- Ra2Pt (space group R-3m): anisotropic Eliashberg theory in PBEsol T_c obtained by solving the anisotropic Eliashberg equations 0.0 K
- Cs3KHBr5 (space group P63/m): DD-RSH-CAM with spin-orbit coupling calculated E_gap 7.36 eV
- LiBaAuSnAs (space group P4/nmm): DFT (PBE) formation enthalpy -0.76 eV/atom
- AgMgF5 (space group C2/c): HSE06 hybrid DFT calculated E_gap 3.26 eV
- KInBr2 (space group R-3m): r2SCAN+rVV10 net magnetic moment μ 0.00 μB/atom
- rhombohedral chromium(III) selenide: r2SCAN meta-GGA formation enthalpy -0.83 eV/atom [lab value: Cr2Se3 (phase not stated): formation enthalpy = -268 kJ/mol, or -0.556 eV/atom (derived from transport rate data, chemical transport rates)]
- Nb2Se3 (space group P21/m): r2SCAN+rVV10 ρ_calc 6.93 g cm⁻³, decomposition energy ΔE_d (compound minus competing phases) 29 meV per atom, atomisation energy per atom 5.35 eV/atom, D(E_F) 0.40 per eV per atom [lab value: density = 7.012 g/cm³ (Mo2S3 type, X-ray density, X-ray diffraction)]
- LiBeB (space group Pnma): r2SCAN, from the optical spectrum Drude plasma frequency 3.85 eV